{"compound": "PbSnSTe", "space_group": "R3m, rhombohedral", "system": "(11-20)-oriented surface, thickness t = 8.8 Å", "method": "PBE", "E_vac − E_CBM [eV]": 3.6}
{"compound": "Ge4SnSiN8", "space_group": "Pm, monoclinic", "method": "PBE", "formation energy per atom [eV per atom]": 0.0}
{"compound": "SnGe2Se2Te", "space_group": "P3m1", "method": "PBE", "bulk modulus [GPa]": 33}
{"compound": "Bi3SbTe6", "space_group": "Cm, monoclinic", "system": "free-standing 2D crystal, 1 ML", "method": "PBE+D3(BJ)", "remark": "doubtful", "hole effective mass m_h* harmonically averaged over directions [m_0]": 0.463}
{"compound": "niobium molybdenum selenide NbMoSe4", "space_group": "P-6m2, hexagonal", "system": "bismuth on the molybdenum site, site fraction 1/4", "method": "rSCAN", "remark": "doubtful: it includes the strain energy of another functional's geometry", "substitutional energy [eV]": 4.3}
{"compound": "In3Ga3S2Se4", "space_group": "Cm, monoclinic", "method": "PBEsol+D3(BJ)", "conduction-band effective mass [m_0]": 0.10}
{"compound": "titanium molybdenum sulfide TiMoS4", "space_group": "P-6m2, hexagonal", "system": "antimony on the sulfur site (next to 3 Mo), site fraction 1/16", "method": "r2SCAN+D3(BJ)", "density of states within about 0.4 eV of the Fermi energy [states/eV per atom]": 0.415}
{"compound": "ordered Sn0.75Ge0.25S", "system": "free-standing 2D crystal", "method": "revPBE", "remark": "doubtful", "valence band maximum below the vacuum level [eV]": 4.8}
{"compound": "barium zirconium titanium oxide Ba2ZrTiO6", "space_group": "Fm-3m, cubic", "method": "PBE", "remark": "doubtful: the cell and its end members may not have kept one structure", "energy of mixing ΔE_mix (reference states: BaZrO3 and BaTiO3, both in space group Pm-3m) [meV atom⁻¹]": -2.000}
{"compound": "SnSi4GeC4", "space_group": "Cm, monoclinic", "method": "PET-OMAD-S (machine-learned potential)", "isotropic shear modulus μ (Hill approximation) [GPa]": 107.9, "Young's modulus (Voigt–Reuss–Hill average) [GPa]": 263.8, "largest normal-mode wavenumber at the simulation cell's Brillouin-zone center [cm⁻¹]": 819.9, "energy of mixing ΔE_mix (reference states: SnSi4Ge5 and SnSi4C5, both in space group Imm2) [meV atom⁻¹]": 162.8}
{"compound": "ZrTiS4", "space_group": "P-3m1", "system": "neutral Ti vacancy, 24-atom cell, from the pure elements", "method": "vdW-DF-C09", "remark": "doubtful: it includes the strain energy of another functional's geometry", "E_f [eV]": 7.5}
{"compound": "ordered MoS1.5Se0.5", "space_group": "P-1, triclinic", "system": "iron on the molybdenum site (next to 4 S and 2 Se), site fraction 1/8", "method": "MS2", "total spin magnetic moment of the cell [Bohr magnetons]": 2, "largest local magnetic moment (spin contribution) [Bohr magnetons]": 1.725}
{"compound": "tetragonal lanthanum oxychloride", "space_group": "P4/nmm, tetragonal", "method": "r2SCAN", "lattice parameter a [Å]": 4.119, "length of lattice vector c [Å]": 6.949, "mass density [g/cm3]": 5.364, "average nearest-neighbor distance ⟨d_NN⟩ [Å]": 2.652, "smallest interatomic separation [Å]": 2.389, "lab value": "a = 4.12, c = 6.882 Å (298 K, X-ray powder diffraction), density = 5.41 g/cm³ (PbFCl type, X-ray density from lattice constants, X-ray diffraction)"}
{"compound": "V2CoNiSi2", "space_group": "P-4m2", "method": "PBE", "remark": "doubtful", "density of states within about 0.4 eV of the Fermi energy [states/eV per atom]": 0.727, "spin polarization around the Fermi energy [%]": 37.52}
{"compound": "hafnium zirconium tin selenide Hf3ZrSn4Se16", "system": "free-standing 2D crystal", "method": "PBE", "remark": "doubtful: it includes the strain energy of another functional's geometry", "formation energy per atom [eV per atom]": -0.8}
{"compound": "InAlO3", "space_group": "Cm", "method": "PBE+D3(BJ)", "remark": "doubtful", "hole effective mass m_h* harmonically averaged over directions [m_0]": 3.075}
{"compound": "lead iodide", "space_group": "Cmce, orthorhombic", "system": "free-standing 2D crystal, 3 ML", "method": "LDA", "conduction-band effective mass [m_0]": 0.25}
{"compound": "NbSi5C6", "space_group": "P3m1", "system": "P substituting for C (site 4 of 6), 1 in 24", "method": "MACE-MPA-0 (machine-learned potential)", "substitutional energy [eV]": 2.0}
{"compound": "vanadium molybdenum niobium oxide VMo2NbO8", "space_group": "Cmm2, orthorhombic", "method": "CHGNet 0.3.0 (machine-learned potential)", "remark": "doubtful: it relaxed to a cell whose proportions differ from the given one's by over 8%", "largest normal-mode wavenumber at the simulation cell's Brillouin-zone center [cm⁻¹]": 620.9}
{"compound": "PdPt3", "space_group": "Pm-3m", "system": "(111) surface, 6.9 Å film", "method": "PBE", "E_vac − E_F [eV]": 5.6}
{"compound": "GeSi5", "space_group": "C2/m", "method": "r2SCAN", "bulk modulus [GPa]": 93}
{"compound": "ordered NbAs1.5P0.5", "space_group": "Cm, monoclinic", "system": "(010)-oriented surface, thickness t = 5.0 Å", "method": "rev-vdW-DF2", "computed band-gap energy [eV]": 0.0}
{"compound": "lithium gallium aluminum oxide Li3Ga2AlO6", "space_group": "C2/m, monoclinic", "system": "(010)-oriented surface, thickness t = 13.0 Å", "method": "PBE+D3(BJ)", "remark": "doubtful: it includes the strain energy of another functional's geometry", "surface energy γ [J m-2]": 2.3}
{"compound": "maldonite (Au2Bi)", "system": "neutral bismuth antisite on the gold site, 24 atoms/cell", "method": "WC", "remark": "doubtful", "density of states within about 0.4 eV of the Fermi energy [states/eV per atom]": 0.367}
{"compound": "demicheleite-(I) (BiSI)", "space_group": "Pnma", "method": "GLLB-SC", "conduction-band effective mass [m_0]": 0.41}
{"compound": "O1-CoO2", "space_group": "P-3m1", "method": "LDA", "remark": "doubtful: the pseudopotential, basis or grid may have caused an error", "net magnetization [μ_B/atom]": 0.3}
{"compound": "ordered InSe0.5S0.5", "space_group": "Pmn2_1, orthorhombic", "method": "PBEsol", "formation energy per atom [eV per atom]": -0.5}
{"compound": "tungsten", "space_group": "Im-3m, cubic", "system": "(111)-oriented surface, thickness t = 7.4 Å", "method": "r2SCAN", "remark": "doubtful: it includes the strain energy of another functional's geometry", "surface energy γ [J m-2]": 4.0, "lab value": "W (Im-3m): mean surface energy = 2.9 J/m²"}
{"compound": "NaAgCl2", "space_group": "P3m1", "system": "Cd substituting for Na (site 2 of 3), 16.7% Cd", "method": "PBEsol", "remark": "doubtful", "total spin magnetic moment of the cell [Bohr magnetons]": 0.190, "largest local magnetic moment (spin contribution) [Bohr magnetons]": 0.062}
{"compound": "mercury manganese oxide HgMnO3", "space_group": "Pm-3m, cubic", "method": "r2SCAN", "ν_VRH": 0.309, "polycrystalline longitudinal sound velocity [km/s]": 5.811, "polycrystalline transverse sound velocity [km/s]": 3.053, "Debye temperature from elastic constants [K]": 462.2}
{"compound": "Ni2Au3Al3 intermetallic", "space_group": "P4mm, tetragonal", "method": "PBEsol", "lattice parameter a [Å]": 3.250, "length of lattice vector c [Å]": 10.90, "mass density [g/cm3]": 11.38, "average nearest-neighbor distance ⟨d_NN⟩ [Å]": 2.559, "smallest interatomic separation [Å]": 2.456}
{"compound": "Fe2P-type Pt2Ge", "method": "PBE", "average volume per atom [Å3/atom]": 16}